Simulation summary

According to mBEEF, Fe(Ti) in Ti3NbN4 (Pm-3m) (sublattice concentration 1/12) (remark: doubtful) has a total magnetic moment per cell of 3.305 μB.